H-covered Ge(111) with one adatom bound to each topmost Ge, etch step (*Ge)GeH3 + HF(g) → *GeH + GeH3F(g) (HF breaking the last Ge-Ge back bond), A_cell = 1.25 nm² / transition-state theory on r2SCAN+rVV10 (remark: this method missed its lab check on barriers) / log10 of the rate of crossing the barrier in s⁻¹ (from the gas at 1 Torr, per free site, 25 °C): -23.2 / log10 of the rate of crossing the barrier in s⁻¹ (from the gas at 1 Torr, per free site, 250 °C): -12.1 / log10 of the rate of crossing the barrier in s⁻¹ (from the gas at 1 Torr, per free site, 600 °C): -6.1 / log10 of the rate constant of crossing the barrier in s⁻¹ (from the adsorbed state, 25 °C): -16.5